[HSEsol] MgHfN2 (space group I41/amd, tetragonal): ΔE_f = -1.6 eV per atom
[r²SCAN] Ba2PtO3 (space group Immm, orthorhombic): ΔE_f = -2.2 eV per atom